{"compound": "the gas-phase dissociation RuBr2(CO) → RuBr(CO) + Br", "method": "ωB97M-V//ωB97X-D3(BJ)", "remark": "not checked against measurements; a ground state's spin is unsure", "bond dissociation energy D_0 [eV]": 2.82}
{"compound": "the gas-phase dissociation BMe2(NMe3) → BMe(NMe3) + CH3", "method": "B2GP-PLYP-D3(BJ)//ωB97X-D3(BJ)", "remark": "not checked against measurements", "bond dissociation energy D_0 [eV]": 3.68}
{"compound": "cleavage of the CoHCl–H bond in gas-phase CoH₂Cl", "method": "r2SCAN-D4//ωB97X-D3(BJ)", "remark": "not checked against measurements; a ground state's spin is unsure; a species has a lower, rearranged form", "bond dissociation energy D_0 [eV]": 1.15}
{"compound": "gas-phase dissociation GeMe3(SMe) → GeMe3 + SMe", "method": "B2GP-PLYP-D3(BJ)//ωB97X-D3(BJ)", "remark": "not checked against measurements", "bond dissociation energy D_0 [eV]": 3.39}
{"compound": "cleavage of the TiOBr–Br bond in gas-phase TiOBr₂", "method": "CCSD(T)//ωB97X-D3(BJ)", "remark": "not checked against measurements; some of this molecule's thresholds have a large triples correction", "bond dissociation energy D_0 [eV]": 4.06}
{"compound": "BF → B + F (gas phase)", "method": "CCSD(T)//ωB97X-D3(BJ)", "remark": "not checked against measurements", "bond dissociation energy D_0 [eV]": 7.76}
{"compound": "gas-phase dissociation SnCl4(NHMe2) → SnCl3(NHMe2) + Cl", "method": "PBE0-D3(BJ)//ωB97X-D3(BJ)", "remark": "not checked against measurements", "bond dissociation energy D_0 [eV]": 3.29}
{"compound": "the gas-phase dissociation GaMe2(OiPr) → GaMe(OiPr) + CH3", "method": "CCSD(T)//ωB97X-D3(BJ)", "remark": "not checked against measurements", "bond dissociation energy D_0 [eV]": 3.25}
{"compound": "gas-phase dissociation ZnCl2(NCMe) → ZnCl(NCMe) + Cl", "system": "NCMe: acetonitrile", "method": "PBE0-D3(BJ)//ωB97X-D3(BJ)", "remark": "not checked against measurements", "bond dissociation energy D_0 [eV]": 4.52}
{"compound": "cleavage of the AlBr–O bond in gas-phase AlOBr", "method": "CCSD(T)//ωB97X-D3(BJ)", "remark": "not checked against measurements", "bond dissociation energy D_0 [eV]": 4.38}
{"compound": "gas-phase dissociation InMe3(SMe2) → InMe2(SMe2) + CH3", "method": "r2SCAN-D4//ωB97X-D3(BJ)", "remark": "not checked against measurements", "bond dissociation energy D_0 [eV]": 2.51}
{"compound": "gas-phase dissociation CH2=CMeCOOMe → CH3C(CH2)CO2 + CH3", "system": "parent molecule: methyl methacrylate", "method": "r2SCAN-D4//ωB97X-D3(BJ)", "remark": "not checked against measurements", "bond dissociation energy D_0 [eV]": 3.18}
{"compound": "cleavage of the TaCl₃(OSiH₃)–Cl bond in gas-phase TaCl₄(OSiH₃)", "method": "r2SCAN-D4//ωB97X-D3(BJ)", "remark": "not checked against measurements", "bond dissociation energy D_0 [eV]": 3.99}
{"compound": "gas-phase dissociation B(NMe2)2 → B(NMe2) + NMe2", "method": "r2SCAN-D4//ωB97X-D3(BJ)", "remark": "not checked against measurements", "bond dissociation energy D_0 [eV]": 3.42}
{"compound": "gas-phase dissociation SiEtF2 → SiF2 + C2H5", "method": "r2SCAN-D4//ωB97X-D3(BJ)", "remark": "not checked against measurements", "bond dissociation energy D_0 [eV]": 1.74}
{"compound": "cleavage of the TiH–O bond in gas-phase Ti(O)H", "method": "CCSD(T)//ωB97X-D3(BJ)", "remark": "not checked against measurements; some of this molecule's thresholds have a large triples correction", "bond dissociation energy D_0 [eV]": 7.26}
{"compound": "cleavage of the Ir(CO)–Br bond in gas-phase IrBr(CO)", "method": "PBE0-D3(BJ)//ωB97X-D3(BJ)", "remark": "not checked against measurements", "bond dissociation energy D_0 [eV]": 2.98}
{"compound": "cleavage of the Ge(OH)₂–F bond in gas-phase GeF(OH)₂", "method": "ωB97M-V//ωB97X-D3(BJ)", "remark": "not checked against measurements", "bond dissociation energy D_0 [eV]": 3.04}
{"compound": "the gas-phase dissociation nBuOH → nBu + OH", "system": "parent molecule: 1-butanol", "method": "PBE0-D3(BJ)//ωB97X-D3(BJ)", "remark": "not checked against measurements", "bond dissociation energy D_0 [eV]": 3.84}
{"compound": "cleavage of the MoFCl₂–F bond in gas-phase MoF₂Cl₂", "method": "ωB97M-V//ωB97X-D3(BJ)", "remark": "not checked against measurements", "bond dissociation energy D_0 [eV]": 4.55}
{"compound": "gas-phase dissociation GeMe(NH2)3 → GeMe(NH2)2 + NH2", "method": "r2SCAN-D4//ωB97X-D3(BJ)", "remark": "not checked against measurements", "bond dissociation energy D_0 [eV]": 3.46}
{"compound": "the gas-phase dissociation Si(nPr)F2 → Si(nPr)F + F", "method": "PBE0-D3(BJ)//ωB97X-D3(BJ)", "remark": "not checked against measurements", "bond dissociation energy D_0 [eV]": 5.22}
{"compound": "cleavage of the Ti(SiCl₃)Cl₂–Cl bond in gas-phase Ti(SiCl₃)Cl₃", "method": "ωB97M-V//ωB97X-D3(BJ)", "remark": "not checked against measurements", "bond dissociation energy D_0 [eV]": 3.58}
{"compound": "reaction HfCl₂(NH₃)(g) → HfCl₂(g) + NH₃(g)", "method": "CCSD(T)//ωB97X-D3(BJ)", "remark": "not checked against measurements; spin-contaminated", "bond dissociation energy D_0 [eV]": 0.76}
{"compound": "gas-phase dissociation AlMe2(CF3) → AlMe(CF3) + CH3", "method": "B2GP-PLYP-D3(BJ)//ωB97X-D3(BJ)", "remark": "not checked against measurements", "bond dissociation energy D_0 [eV]": 3.49}
{"compound": "cleavage of the AlH₂–Br bond in gas-phase AlH₂Br", "method": "B2GP-PLYP-D3(BJ)//ωB97X-D3(BJ)", "remark": "not checked against measurements", "bond dissociation energy D_0 [eV]": 4.39}
{"compound": "gas-phase dissociation BH3(SMe2) → BH3 + Me2S", "method": "PBE0-D3(BJ)//ωB97X-D3(BJ)", "remark": "not checked against measurements", "bond dissociation energy D_0 [eV]": 1.24}
{"compound": "gas-phase dissociation nPrSH → C2H5 + CH2SH", "system": "parent molecule: 1-propanethiol", "method": "CCSD(T)//ωB97X-D3(BJ)", "remark": "not checked against measurements", "bond dissociation energy D_0 [eV]": 3.50}
{"compound": "the gas-phase dissociation NEt2 → NEt + C2H5", "system": "parent molecule: diethylaminyl radical", "method": "B2GP-PLYP-D3(BJ)//ωB97X-D3(BJ)", "remark": "not checked against measurements", "bond dissociation energy D_0 [eV]": 3.05}
{"compound": "cleavage of the SiF₃–F bond in gas-phase SiF₄", "method": "CCSD(T)//ωB97X-D3(BJ)", "remark": "not checked against measurements", "bond dissociation energy D_0 [eV]": 7.09}
{"compound": "gas-phase dissociation SnMe2(NH2)2 → SnMe(NH2)2 + CH3", "method": "r2SCAN-D4//ωB97X-D3(BJ)", "remark": "not checked against measurements", "bond dissociation energy D_0 [eV]": 2.48}
{"compound": "cleavage of the TaF–O bond in gas-phase TaOF", "method": "ωB97M-V//ωB97X-D3(BJ)", "remark": "not checked against measurements; spin-contaminated", "bond dissociation energy D_0 [eV]": 7.67}